Sc<sub>2</sub>OsGa(331) slab in Fm-3m
functional: DFT (r2SCAN)
surface energy: 1.67 J/m2

X1-Y<sub>2</sub>SiO<sub>5</sub>(100) slab
functional: DFT (r2SCAN)
surface energy: 0.81 J/m2

Cu<sub>2</sub>BeGeSe<sub>4</sub>(102) slab in I-42m
functional: DFT (r2SCAN)
surface energy: 0.47 J/m2

Cu<sub>14</sub>Hg<sub>3</sub>Si<sub>7</sub>Se<sub>24</sub>(111) slab in P1
functional: DFT (r2SCAN)
surface energy: 0.25 J/m2

HoAl<sub>3</sub>(02-27) slab in R-3m
functional: DFT (r2SCAN)
surface energy: 1.35 J/m2

TaMoTe<sub>3</sub>I(001) slab in Pmna
functional: r2SCAN+rVV10
surface energy: 0.18 J/m2

GeIr<sub>4</sub>Te<sub>7</sub>(12-32) slab in R3
functional: DFT (r2SCAN)
surface energy: 0.75 J/m2

Ti4Cu2O in Fd-3m, (111) surface
functional: DFT (r2SCAN)
surface energy: 2.09 J/m2

BaLa<sub>3</sub>Sb<sub>3</sub>(10-10) slab in R3c
functional: DFT (r2SCAN)
surface energy: 0.69 J/m2

HfPt5Si in P4/mmm, (113) surface
functional: DFT (r2SCAN)
surface energy: 1.67 J/m2

CaMgSnS<sub>4</sub>(120) slab in Pnma
functional: r2SCAN+rVV10
surface energy: 0.61 J/m2

Mg<sub>3</sub>Sn<sub>3</sub>Sb<sub>2</sub>I<sub>12</sub>(01-17) slab in P3m1
functional: r2SCAN+rVV10
remark: may be polar
surface energy: 0.26 J/m2

NiGe<sub>2</sub>O<sub>6</sub>(601) slab in Pnma, nonmagnetic calculation
functional: DFT (r2SCAN)
remark: may be polar
surface energy: 1.32 J/m2

ZnGa<sub>5</sub>ZrN<sub>7</sub>(001) slab in P2<sub>1</sub>
functional: DFT (r2SCAN)
surface energy: 1.60 J/m2

TlLaO(CO<sub>3</sub>) in P-6m2, (11-22) slab
functional: DFT (PBEsol)
surface energy: 0.43 J/m2

In<sub>2</sub>Sn<sub>7</sub>Te<sub>10</sub>(101) slab in P4/mmm
functional: r2SCAN+rVV10
remark: perhaps lowered by a distortion
surface energy: 0.33 J/m2

Al<sub>4</sub>RhF<sub>15</sub>(01-12) slab in R-3c
functional: DFT (r2SCAN)
surface energy: 1.19 J/m2

Y<sub>4</sub>AlN<sub>3</sub>(10-12) slab in P6<sub>3</sub>/mmc
functional: r2SCAN+rVV10
surface energy: 1.63 J/m2

Sc<sub>4</sub>Ir<sub>5</sub>Ga(111) slab in P4/mmm
functional: DFT (r2SCAN)
surface energy: 1.95 J/m2

SrPd<sub>2</sub>As<sub>2</sub>(103) slab in P4/mmm
functional: DFT (r2SCAN)
surface energy: 0.68 J/m2

RePt4 in I4/m, (231) surface
functional: DFT (r2SCAN)
surface energy: 2.28 J/m2

Ag<sub>2</sub>CdSnS<sub>4</sub>(001) slab in Pm
functional: r2SCAN+rVV10
surface energy: 0.39 J/m2

Ba<sub>4</sub>SrGe<sub>3</sub>(001) slab in I4/mcm
functional: DFT (PBEsol)
surface energy: 0.51 J/m2

Sr4Nb4O13(O2) in P21, (001) surface
functional: DFT (r2SCAN)
surface energy: 0.49 J/m2

BaAuSi in P213, (110) surface
functional: DFT (r2SCAN)
surface energy: 0.69 J/m2

La<sub>4</sub>Sc<sub>4</sub>PSe<sub>10</sub>Br(01-1) slab in P1
functional: DFT (r2SCAN)
surface energy: 0.57 J/m2

SrAs2O4 in P21/c, (001) surface
functional: DFT (r2SCAN)
surface energy: 0.16 J/m2

BaSnAs2 in I-42d, (111) surface
functional: r2SCAN+rVV10
surface energy: 0.65 J/m2

NbOsSi in Pnma, (111) surface
functional: DFT (r2SCAN)
surface energy: 2.48 J/m2

ordered Ba<sub>0.2</sub>Ca<sub>0.8</sub>S(110) slab in I4/mmm
functional: DFT (r2SCAN)
surface energy: 0.36 J/m2

MgNi<sub>3</sub>Cu<sub>2</sub>(01-12) slab in R3m
functional: DFT (r2SCAN)
surface energy: 1.78 J/m2

Ba3Cu2ScInO5Te2 in I4mm, (105) surface
functional: DFT (r2SCAN)
remark: may be polar
surface energy: 0.64 J/m2